First-principles data

* CoNb4S8 (#194), (10-11)-oriented surface, 2 S termination above Co, 2 S, 2 S and 4 Nb: r²SCAN work function φ 5.76 eV
* stannite copper manganese tin selenide (#121), (1 1 0)-oriented surface, Cu2Se2 termination above MnSnSe2: r²SCAN work function φ 5.45 eV
* MnCoAl12 (#38), (0 1 1)-oriented surface, Al termination above Al, 2 Al, 2 Al, Al and Mn: r²SCAN work function φ 4.15 eV
* TaNbGaC (#186), (10-11)-oriented surface, Ga termination above Nb: r²SCAN work function φ 4.08 eV
* TiFeCoGa (#216), (1 0 0)-oriented surface, FeCo termination above TiGa: r²SCAN work function φ 4.01 eV
* LiCaSi2 (#62), (0 0 1)-oriented surface, Si termination above Ca: r²SCAN work function φ 3.47 eV
* Sr2NiScPO3 (#129), (1 1 0)-oriented surface, half a plane of NiO2 termination above Sr2ScPO: r²SCAN work function φ 3.96 eV
* HfNiCuIn (#216), (1 1 1)-oriented surface, In termination above Ni: r²SCAN work function φ 4.16 eV
* Y6In2O (#225), (1 0 0)-oriented surface, Y4O termination above Y2In2: r²SCAN work function φ 3.26 eV
* Ba3Sc2TaO9 (#164), (0001)-oriented surface, half a plane of Sc termination above BaO3: r²SCAN work function φ 3.65 eV
* Sn2Te3 (#62), (1 0 1)-oriented surface, half a plane of Te termination above Te, half a plane of Te and Sn: r2SCAN+rVV10 work function φ 5.01 eV
* Co3SnB (#221), (1 1 0)-oriented surface, half a plane of Co termination above CoSnB: r²SCAN work function φ 4.24 eV
* LaCoC2 (#9), (0 1 0)-oriented surface, C termination above LaCoC: r²SCAN work function φ 2.84 eV
* Co2N (dicobalt nitride) (#58), (1 0 1)-oriented surface, Co termination above N: r²SCAN work function φ 4.05 eV
* Ta3Ni2Si (#227), (1 1 1)-oriented surface, 3 Ta termination above Si: r²SCAN work function φ 4.27 eV
* Nb2Mn3Ni (P63/mmc), (10-10) surface, ending in Mn over 2 Nb: r²SCAN work function φ 4.01 eV
* Cu2NiMn3O8 (R-3m), (01-12) surface, ending in half a plane of Cu over 2 O: r²SCAN work function φ 4.85 eV
* DyAl3 (#166), (10-11)-oriented surface, Dy termination above Al: r²SCAN work function φ 3.68 eV
* Zr9Pt11 (I4/m), (100) surface, ending in ZrPt (out of ZrPt3) over Zr: r²SCAN work function φ 3.71 eV
* ScRh2Ge (I4/mmm), (001) surface, ending in 2 Rh over ScGe: r²SCAN work function φ 4.80 eV
* Si7C (#215), (2 1 0)-oriented surface, half a plane of Si termination above Si and SiC: r²SCAN work function φ 4.64 eV
* GdAl2 (Fd-3m), (110) surface, ending in GdAl over Al: r²SCAN work function φ 3.54 eV
* WMoFeB2 (#44), (1 1 2)-oriented surface, B termination above Mo: r²SCAN work function φ 4.86 eV
* NbW4Mo3 (#47), (0 1 1)-oriented surface, NbW termination above WMo: r²SCAN work function φ 3.80 eV
* Zr6CuTe2 (#189), (11-20)-oriented surface, Zr termination above 2 Zr: r²SCAN work function φ 3.66 eV
* FeCo2Ge2 (Pmma), (100) surface, ending in CoGe2 over FeCo: r²SCAN work function φ 4.47 eV
* AgBiO3 (silver bismuthate) (#148), (10-11)-oriented surface, O termination above Bi: r²SCAN work function φ 5.63 eV
* MnNi4Ga3 (#166), (10-11)-oriented surface, half a plane of Ga termination above Ni, Ga, Ni and Mn: r²SCAN work function φ 4.59 eV
* Y5Ir3 (#130), (1 1 0)-oriented surface, 2 Y termination above Ir: r²SCAN work function φ 2.94 eV
* ZrP2S6 (#84), (1 0 0)-oriented surface, P termination above 2 S: r²SCAN work function φ 5.61 eV
* Y10Ga3Sb3 (#189), (0001)-oriented surface, Y3Sb3 termination above 2 Y: r²SCAN work function φ 3.63 eV
* CaMg2Ag2Sn2 (#166), (10-11)-oriented surface, half a plane of Sn termination above Ag: r²SCAN work function φ 4.40 eV